Simulation summary

## (1 3 1) CeCu2Si surface (Cmcm)
r2SCAN results
r2SCAN energy change on adsorption of H<sub>2</sub> without dissociation: -0.16 eV

## Ga<sub>2</sub>AlN<sub>3</sub> (Imm2)
r2SCAN results
formation energy per atom: -0.96 eV per atom

## TmPtCuSi2 (I-4m2)
r2SCAN results
shear elastic modulus: 66 GPa
E: 173 GPa

## TbSbTe3 (R3m)
HSE06 results
remark: 4f levels left out
calculated band gap E<sub>g</sub>: 1.11 eV

## VMoC (P3m1)
r2SCAN results
bulk modulus B<sub>0</sub>: 260 GPa

## Ba4Ti4O11 (P4/mmm)
r2SCAN results
formation energy per atom: -3.28 eV per atom

## Ag<sub>16</sub>Be<sub>8</sub>Si<sub>8</sub>Te<sub>31</sub>S (P1)
HSEsol results
formation energy per atom: -0.25 eV per atom

## Tb(SeO<sub>3</sub>)Br (Pnma)
HSE06 results
remark: 4f levels left out
calculated band gap E<sub>g</sub>: 5.50 eV

## CaInCrSe<sub>4</sub> (Imma)
r2SCAN results
shear elastic modulus: 12 GPa
E: 35 GPa

## Sr<sub>2</sub>AlO<sub>4</sub>(001) surface (I4/mmm)
r2SCAN results
remark: on (001), nearest to O and Sr
ΔE‡_diss from H<sub>2</sub>(g) (r²SCAN): 0.125 eV
E<sub>TS</sub> for H<sub>2</sub> dissociation in r2SCAN: 0.13 eV

## Ni<sub>2</sub>Ga(11-22) surface (P6<sub>3</sub>/mmc), spin-paired calculation
r2SCAN results
E<sub>surf</sub>: 2.02 J m-2

## Ag2BeSiO4 (Pca21)
HSE06 results
calculated band gap E<sub>g</sub>: 2.33 eV